Calculated properties

Calculations on CH6F6N3Sb (space group R-3m, no. 166) with HISS yield a calculated band gap Eg of 5.68 eV. Calculations on ScFeAl2 intermetallic (space group Cmcm, no. 63) (opposite spins on successive (001) layers) with optPBE-vdW (remark: doubtful: it includes the strain energy of another functional's geometry) yield an energy difference E − E(FM start) of -0.17 meV per Fe atom. With HSE06, we obtain for thortveitite-type In2O7Si2 a calculated lowest direct bandgap of 4.812 eV. Calculations on Fe5O12Y3 garnet with PBEsol yield a net magnetic moment μ of 0.85 Bohr magnetons per atom. In experiments on it, the saturation moment per atom is 0.25 μB (garnet). Calculations on Y6AgIn5 (space group Cmmm) (+1.6% uniaxial strain along [001]) with r2SCAN yield a cell volume per atom of 26.2 A^3/atom. Calculations on NaLiTa2O6 (space group R3) (R3 order with 100% unlike pairs) with G0W0+BSE yield an EB of the lowest-lying direct exciton of 0.674 eV, a lowest bright exciton energy of 4.614 eV and a RI at 589 nm (incl. excitons) of 2.155. With r2SCAN, we obtain for Ni2Ge (nickel germanide) (space group P-62m, no. 189) ((0001) biaxial strain, ε = -2%) a (0001) out-of-plane strain of 4.548 %. Calculations on BiCa4ClSe2 (space group I4/mmm, no. 139) with SCAN+rVV10 yield an E_f of -1.93 eV/atom. Calculations on a 2D sheet of ClSbTe with HSE06 (remark: doubtful) yield an E_vac − E_CBM of 3.84 eV. Calculations on TaTiNb4Ge4 (tantalum titanium niobium germanide) (space group P4/m, no. 83) ((110) biaxial strain, ε = +1.5%) with PBEsol+DMFT yield a maximum long-time d-shell magnetic moment in the paramagnetic phase of 0.153 μ_B, a largest equal-time local magnetic moment of any d shell of 1.725 μ_B and a quasiparticle mass enhancement factor m*/mb of 1.107. Calculations on VO (vanadium oxide) (space group F-43m, no. 216) with HSE06 (remark: not the ground state) yield an E_f of -2.12 eV/atom. In the lab, VO (face-centred cubic, NaCl type, Fm-3m) shows a formation enthalpy of -432 kJ/mol (298 K). Calculations on Ba3SrNb2O9 (barium strontium niobium oxide) (space group P-3m1, no. 164) (uniaxial strain ε = +2.4% along [11-20]) with B3PW91 yield a calculated lowest direct bandgap of 4.718 eV. With r2SCAN, we obtain for BaMnOsO6 (barium manganese osmium oxide) (space group P312, no. 149) ((0001) biaxial strain, ε = -3%) a (0001) out-of-plane strain of 3.094 %. Calculations on Ga2AlAs3 (gallium aluminum arsenide) (space group I-4m2, no. 119) ((001) biaxial strain, ε = -2.4%) with r2SCAN yield a lattice constant a of 3.916 Å, a lattice parameter c of 17.35 Å, a theoretical density of 4.882 g/cm3, a mean nearest-neighbor separation of 2.433 Å, a minimum distance from Al to its nearest neighbors of 2.434 Å and a maximum distance from Al to its first-shell neighbors of 2.434 Å. Calculations on Ga4Al2N3AsP2 (space group R3) (+0.8% biaxial strain in the (0001) plane) with r2SCAN yield a (0001) out-of-plane strain of -0.371 %. With SevenNet-l3i5 (machine-learned potential), we obtain for AlCOY (space group R-3m, no. 166) a compression modulus of 158 GPa.